Calculated properties

Task: estimate the HSE06-D3(BJ)//r2SCAN+rVV10 result for the etch step (*Si)SiI3 + H2O(g) → *SiH + SiI3(OH)(g) (H2O breaking the last Si-Si back bond) on H-covered Si(111) with one adatom bound to each topmost Si (1.15 nm² cell) (remark: its k-points omit Γ, so the gap may be too wide).
Answer: calculated thin-slab bandgap (before the etch step, surface states included) 1.85 eV, position of the slab's highest filled level prior to reaction, with the vacuum level set to zero -5.55 eV, slab conduction band minimum (CBM) including surface states, relative to vacuum, before reaction -3.69 eV, calculated energy gap E<sub>g</sub> of the thin slab with its surface states at the transition state 1.77 eV, calculated thin-slab band gap including surface states after the reaction step and removal of any gaseous product 1.85 eV and highest occupied eigenvalue of the reacted slab, referenced to the vacuum level, with no gas-phase products present -5.27 eV

Task: estimate the DFT (PBEsol) result for t-HfO<sub>2</sub>:Mg (P42/nmc) with 3.12% Mg on the cation sublattice and 1.56% charge-compensating V_O on the O sublattice (clamped to the polar phase's (111) plane at +1% biaxial strain, in its own lowest orientation, one quasi-random Hf31MgO63 cell) (remark: the same calculation in r2SCAN+rVV10 missed its lab check; the tetragonal cell is distorted, and is tetragonal only on average).
Answer: mean static relative permittivity at constant strain 35.1, clamped static out-of-plane κ for a fourfold axis about 55° to the film normal 36.2, smallest principal component of the clamped static dielectric tensor 20.7, intermediate principal value of the clamped static dielectric tensor 35.7 and highest principal static k value at fixed strain 48.9

Q: What does ωB97X-D3(BJ) give for gaseous CoOI2 (name: diiodooxocobalt) (remark: a ground state's spin is unsure)?
A: The Hirshfeld charge on Co is 0.35 e, the Hirshfeld charge on O is -0.29 e, the Hirshfeld partial charge on each iodine atom is -0.03 e, the Hirshfeld N<sub>α</sub> − N<sub>β</sub> for the Co atom is 2.76, the Hirshfeld N<sub>α</sub> − N<sub>β</sub> for the O atom is 1.04 and the Hirshfeld spin population ρ<sub>spin</sub> of each I is 0.60.

Q: What does HSE06 (relaxed in HSE06) give for O-site vacancy in amorphous quaternary In–Ga–Zn–O, In:Ga:Zn = 1:4:1 (174-atom sample no. 8, Fermi level at the conduction band minimum, against ½O2) (remark: a learned potential made the glass; not checked against measurements)?
A: The minimum formation energy among the sites for charge +2 is 2.93 eV and the minimum formation energy among the sites for charge 0 is 2.67 eV.

Task: estimate the CCSD(T)//ωB97X-D3(BJ) result for the MoF(NH<sub>2</sub>) + F⁺ + 2e⁻ channel in the electron ionization of gas-phase MoF<sub>2</sub>(NH<sub>2</sub>) (remark: not checked against measurements).
Answer: thermodynamic threshold (T = 0 K) 22.79 eV

Task: estimate the DFT (r2SCAN) result for a Re-on-Hf substitution (ReHf) in monoclinic HfO<sub>2</sub> (in its lowest form at each charge) (remark: the supercell may bias an open shell's anisotropy; not checked against measurements).
Answer: algebraically smallest eigenvalue of P<sub>ij</sub>, the elastic dipole tensor, in the 0 charge state (positive if the crystal expands) -7.0 eV, middle principal value of the elastic dipole tensor P<sub>ij</sub> at q = 0 (positive = expands the crystal) 0.1 eV and maximum eigenvalue of the elastic dipole tensor P<sub>ij</sub> for q = 0 (positive = expansive) 4.3 eV

Task: estimate the DFT (r2SCAN) result for N on O's site in amorphous In-Ga-Zn oxide (In:Ga:Zn = 2:2:1) (at an O site originally bonded to In at 2.10 Å, In at 2.11 Å, In at 2.16 Å, In at 2.65 Å) (remark: a learned potential made the glass; not checked against measurements, and a related check on crystals missed; one site in one model).
Answer: charge-state transition level (+/−) referenced to the VBM 0.37 eV

Task: estimate the rev-vdW-DF2//r2SCAN+rVV10 result for the reaction H2 → H* + H* (on the surface's metal atoms) on Ru(0001), with a quarter layer of O in hcp hollows (2×2) (1.01 nm² cell) (remark: r2SCAN+rVV10 missed its lab check on barriers).
Answer: activation energy from the adsorbed state 0.10 eV and transition-state energy referenced to the reactants at infinite separation -0.44 eV

Q: What does PBE0-D3(BJ)//ωB97X-D3(BJ) give for the gas-phase dissociative electron attachment e⁻ + MoO2(NH2)2 → MoO(NH2)2 + O⁻ (remark: not checked against measurements; a ground state's spin is unsure)?
A: The thermodynamic threshold (T = 0 K) is 5.31 eV.

Q: What does optB88-vdW//rev-vdW-DF2 give for atomic H adsorbed on Ir(111) precovered with 5.8 CH3C per nm² (1.03 nm² cell) (remark: the same calculation in rev-vdW-DF2 missed its lab check on clean surfaces)?
A: The formation energy referenced to gas-phase H<sub>2</sub> is -0.37 eV and the ΔΔE_ads vs. clean surface (positive = weaker binding) is 0.10 eV.

Task: estimate the DFT (r2SCAN) result for Ir on In's site in zinc-blende InP in F-43m (net spin 0 μB at charge +2 and 1 μB at charge +1) (remark: such values missed their lab check).
Answer: photoluminescence linewidth at 0 K for recombination of a conduction-band electron with the defect in charge state +2 0.13 eV

Task: estimate the ωB97X-D3(BJ) result for gaseous FeOF⁻ (quintet, anion of: fluorooxoiron).
Answer: zero-point energy E<sub>ZP</sub> 0.103 eV

Q: What does B2GP-PLYP-D3(BJ)//ωB97X-D3(BJ) give for the gas-phase dissociative electron attachment e⁻ + Te(NMe2)(OH) → Te(OH)⁻ + NMe2 (remark: not checked against measurements)?
A: The thermodynamic threshold (T = 0 K) is 0.26 eV.

Task: estimate the LAK + Landauer transport result for O at the (3 -4 0)/(2 -11 10) Σ75 asymmetric GB (52.2°) of fcc Cu (lowest arrangement found, 2.09 solute atoms per nm²) (remark: the same calculation in r2SCAN missed its lab check on pure metals' clean boundaries; the solute changed the boundary's structure).
Answer: ΔRA relative to the clean boundary 0.195 fΩ m², Sharvin-corrected specific resistance 0.397 fΩ m², mean electron reflectivity 31.6 % and Landauer G/A 0.7974 ×10¹⁵ S/m²

Q: What does hybrid DFT (HSE06) give for a Si dangling bond (backed by three N) with Sb in place of the Si near the interface of SiO2 on Si3N4 (2.0 Å into the amorphous Si3N4 from interface 1) (remark: one site in one model; a metastable level; the defect moves or rebonds away from this site; this method missed its lab check)?
A: The thermodynamic charge-state transition energy (-1/-2) measured from the valence band top of amorphous Si<sub>3</sub>N<sub>4</sub> is 2.99 eV.

Task: estimate the DFT (PBEsol) result for wurtzite Al<sub>0.67</sub>Sc<sub>0.33</sub>N with substitutional Ti (4.17% of cations) and substitutional C (4.17% of anions) (stress-free, one quasi-random Al30Sc16Ti2C2N46 cell) (remark: not checked against measurements).
Answer: a 3.292 Å and lattice parameter c 4.934 Å

Task: estimate the DFT (r2SCAN) result for the recoil ejection of Si(NH2) from the surface of Si<sub>3</sub>N<sub>4</sub> (amorphous, rearranged, with NH<sub>2</sub> and NH) (kick along the outward normal to the group Si(NH2) as a whole, which has 3 Si-N bonds to the surface and whose Si lies 2.25 Å below the highest atom, 1.16 nm² cell at 0 K) (remark: not checked against measurements; a learned potential made the glass).
Answer: neutral Si(NH<sub>2</sub>) removal energy at frozen geometry 12.22 eV

Q: What does transition-state theory on PBEsol with r2SCAN+rVV10's prefactor give for Rh/W(110), single adatom at a close-packed step (remark: the same calculation in r2SCAN+rVV10 missed its lab check on barriers; the prefactor is assumed, and may be tenfold off)?
A: The step-down rate per path via exchange with a step-edge atom at 25 °C is 6.2e-15 s⁻¹, the step-down rate per path via exchange with a step-edge atom at 100 °C is 1.3e-09 s⁻¹, the step-down rate per path via exchange with a step-edge atom at 250 °C is 0.0014 s⁻¹ and the step-down rate per path via exchange with a step-edge atom at 400 °C is 3.2 s⁻¹.

Q: What does rev-vdW-DF2//r2SCAN+rVV10 give for SiMe3Cl adsorbed on bare bixbyite Y2O3(111) (coverage 0.52 per nm², reacted: split into SiC3H9 (on O and Y) and Cl (on Y), 1 Si-Cl bond opened) (remark: not checked against measurements; other products may be lower)?
A: The reactive adsorption energy relative to the gas-phase molecule (negative = exothermic) is -3.35 eV.

Q: What does r2SCAN+rVV10//rev-vdW-DF2 give for the surface dissociation step CH<sub>3</sub>NH<sub>2</sub>* + * → CH<sub>3</sub>NH* + H* on Al/Co-terminated CoAl(110) (remark: not checked against measurements; the slab's lower magnetic state isn't used)?
A: The reaction energy with each species adsorbed separately is -0.42 eV.

Task: estimate the B2GP-PLYP-D3(BJ)//ωB97X-D3(BJ) result for gaseous BH(OH) (name: hydrido(hydroxo)boron) (remark: not checked against measurements).
Answer: vertical IP 8.38 eV, adiabatic ionization energy 6.92 eV, AEA -0.05 eV and vertical photodetachment energy of the anion 0.23 eV

Q: What does r2SCAN+rVV10 give for antipolar orthorhombic (Pbca) HfO2 with Ce on 12.5% of the cation sites, with the dopants filling adjacent cation planes in turn, normal to the polar phase's b axis (stress-free, Hf28Ce4O64 cell)?
A: The shortest pseudocubic lattice parameter is 5.057 Å, the b<sub>pc</sub> (a<sub>pc</sub> ≤ b<sub>pc</sub> ≤ c<sub>pc</sub>) is 5.101 Å and the long-axis lattice parameter of the pseudocubic cell is 5.255 Å.

Q: What does transition-state theory on rev-vdW-DF2//r2SCAN+rVV10 give for the reaction [C6H5S]* + MoCl5 → Cl* + [C6H5S]MoCl4 at a full inhibitor layer of benzenethiol (bound by PhSH + OH* → C6H5S* + H2O; 2.7 per nm²) on a-Al<sub>2</sub>O<sub>3</sub> (7.2 OH/nm²) (1.11 nm² cell, gas at 10 Pa) (remark: not checked against measurements; a higher saddle may lie on the way; a lower path may exist; from a constrained structure, not a true saddle; one patch of a glass that a learned potential made; the slab has a lower form; the top may be a constrained point on the way into the layer; with estimated vibrations)?
A: The k<sub>B</sub> T² d ln k/dT for the reaction from the adsorbed state at 400 °C is 1.08 eV, the log10 of the first-order rate constant for reaction of the adsorbed species, in s⁻¹, at 400 °C is 7.0 and the decadic logarithm of the reaction probability per incident molecule at 400 °C is -2.0.

Q: What does DFT (r2SCAN) give for InGaZnO<sub>4</sub> (space group R3m) with 6.25% Ta substitution on the Ga sublattice (7.7×10²⁰ cm⁻³) (crystal with Ga and Zn in separate layers, periodic array of neutral dopants, at the undoped r2SCAN lattice, site symmetry 3m) (remark: not checked against measurements)?
A: The average distance from Ta to its nearest neighbors is 1.926 Å, the minimum nearest-neighbour distance of Ta is 1.891 Å, the d<sub>max</sub>(Ta–NN) is 1.993 Å, the Ta off-center displacement is 0.00 Å and the mean nearest-neighbour distance at the substitution site in the pristine host is 1.932 Å.

Task: estimate the transition-state theory on optB88-vdW//r2SCAN+rVV10 (no better than guessing on published processes) result for the initial uptake of (tert-butyl)phosphine with no inhibitor on adsorbate-free Si(100) with dimers buckled in a p(2×2) pattern relative to a-SiO<sub>2</sub> (OH coverage 4.1 nm⁻²) (precursor at 10 Pa) (remark: r2SCAN+rVV10 missed its lab check on sticking probabilities; first steps on ideal surfaces, not a film's selectivity; one patch of a glass that a learned potential made; the limits are for a further step that takes 1 s or no time; the slab has a lower form; this approach missed its lab check on selectivity; uptake on SiO2 may be too low; uptake on bare Si may be too low).
Answer: lower bound of the common logarithm of the bare Si to SiO<sub>2</sub> uptake-rate ratio at T = 400 °C 15.3, lower bound of the common logarithm of the bare Si to SiO<sub>2</sub> uptake-rate ratio at T = 500 °C 12.5, lower bound of the common logarithm of the bare Si to SiO<sub>2</sub> uptake-rate ratio at T = 600 °C 12.2, upper-bound log10 relative uptake rate on clean, unpassivated Si with respect to SiO<sub>2</sub> at 400 °C 18.7, upper-bound log10 relative uptake rate on clean, unpassivated Si with respect to SiO<sub>2</sub> at 500 °C 16.9 and upper-bound log10 relative uptake rate on clean, unpassivated Si with respect to SiO<sub>2</sub> at 600 °C 15.5

Task: estimate the DFT (PBEsol) result for a single Rh adatom at a B step (with a triangular microfacet), with Sn in every second site of its edge, of Rh(111) (remark: the same calculation in r2SCAN+rVV10 missed its lab check on barriers; the adatom is metastable, as it's lower once it enters or rearranges the surface; the added element's arrangement is assumed).
Answer: activation energy for adatom hopping on the upper terrace 0.194 eV, step-edge diffusion barrier (hopping along the step's foot) 0.676 eV, E<sub>hop</sub> for descent over the step (from the upper edge) 0.831 eV, saddle-point energy for hopping down the step relative to the terrace-diffusion saddle point 0.761 eV, exchange barrier for interlayer transport down the step, measured from the upper-edge site 0.136 eV and step-edge (Ehrlich–Schwoebel) barrier for interlayer exchange, descent saddle minus terrace saddle 0.066 eV

Task: estimate the r2SCAN + T-matrix and Boltzmann transport result for Mg on C's site in 3C-SiC in F-43m (charge +4, Mg relaxed off the site, like an interstitial beside a vacancy, no free-carrier scattering, 1e20 defects/cm³) (remark: this method missed its lab check on dopants that give free carriers).
Answer: average phonon-defect scattering rate at 2 THz due to the mass difference only 0.013 ns⁻¹, average phonon-defect scattering rate at 3 THz due to the mass difference only 0.070 ns⁻¹, average phonon-defect scattering rate at 4 THz due to the mass difference only 0.25 ns⁻¹, average phonon-defect scattering rate at 6 THz due to the mass difference only 1.7 ns⁻¹, average phonon-defect scattering rate at 8 THz due to the mass difference only 8.9 ns⁻¹ and average phonon-defect scattering rate at 12 THz due to the mass difference only 7.6 ns⁻¹

Q: What does DFT (r2SCAN) give for Si on Hf's site next to interstitial O in HfZrO4 in Pc (polar orthorhombic phase, Hf and Zr in alternate (001) planes, charge 0, atom: Si with 6 O at 1.74 to 1.89 Å, part of the defect)?
A: The net Bader charge on Si in the ground state is 3.20 e.

Task: estimate the r2SCAN+rVV10 result for one cadmium atom on an unsupported, defect-free monolayer of 1H-WS<sub>2</sub> (where it lands).
Answer: Bader charge on the Cd atom 0.08 e, local magnetic moment on the Cd atom from Hirshfeld partitioning 0.00 μB, M<sub>tot</sub> 0 μB and distance of closest approach between Cd and S atoms 3.47 Å

Task: estimate the LAK on r2SCAN geometries result for a Zn atom (neighbours O at 1.93, 1.98 and 1.99 Å; nearest metal Ga at 2.99 Å; 2.12 Å from the defect) at an O vacancy (charge +1; the missing O was bonded to 1 In, 1 Ga and 2 Zn; nearest metals Ga at 1.8 Å, Zn at 2.1 Å, Zn at 2.5 Å, In at 2.6 Å and Ga at 3.5 Å) in amorphous InGaZnO<sub>4</sub> cooled from the melt at 3 K/ps (remark: not checked against measurements; a learned potential made the glass; it may ionize in a larger cell; the isotropic part lacks core polarization; this form is never the stable one in HSE06).
Answer: isotropic part of the ⁶⁷Zn hyperfine interaction 159 MHz, ⁶⁷Zn HFC tensor principal value of least magnitude 150 MHz, principal ⁶⁷Zn HFCC (middle in magnitude) 151 MHz and ⁶⁷Zn hyperfine coupling A<sub>zz</sub> (largest-magnitude principal value) 175 MHz

Task: estimate the transition-state theory on rev-vdW-DF2//r2SCAN+rVV10 result for the etch step *MoOCl2 + *Cl → MoOCl3(g) (the Mo is an adatom, and takes Cl from the terrace) on Mo(110) with 5.4 Cl per nm² on its terrace (1.12 nm² cell) (remark: not checked against measurements; a structure isn't fully relaxed; the products lie above the transition state; the saddle may be that of another motion).
Answer: common logarithm of the elementary-step rate constant in s⁻¹ at 25 °C, referenced to an intermediate 6.5, common logarithm of the elementary-step rate constant in s⁻¹ at 250 °C, referenced to an intermediate 9.2 and common logarithm of the elementary-step rate constant in s⁻¹ at 600 °C, referenced to an intermediate 10.6

Task: estimate the HSE06-D3(BJ)//r2SCAN+rVV10 result for tricarbonyl(trimethylenemethane)ruthenium adsorbed on a full inhibitor layer of (dimethylamino)dimethyl(3,3,3-trifluoropropyl)silane (bound by SiMe2(C2H4CF3)(NMe2) + H* → SiC5H10F3* + C2H7N; 0.7 per nm²) on model SiOCH: methylated a-SiO<sub>2</sub>, 2.8 Si-CH<sub>3</sub> nm⁻², 1.4 OH nm⁻² (1.45 nm² cell) (remark: not checked against measurements; one patch of a glass that a learned potential made; the slab may have a lower form).
Answer: molecular ΔE<sub>ads</sub> (negative for binding) -0.63 eV